DFT results

compound  space group  system  theory  strain normal to the (11-20) plane [%]
AlSiP  R3m, No. 160  (11-20) in-plane biaxial strain of +0.75%  r²SCAN  -0.406
Rb2LiIrBr6  P-3m1, No. 164  (11-20) in-plane biaxial strain of +2.4%  r²SCAN  -0.809
cinnabar (mercury sulfide)  P3221, No. 154  (11-20) in-plane biaxial strain of +1.6%  r²SCAN+D3(BJ)  -1.000
KPtO6I  P312, No. 149  (11-20) in-plane biaxial strain of +1.5%  r²SCAN  -0.942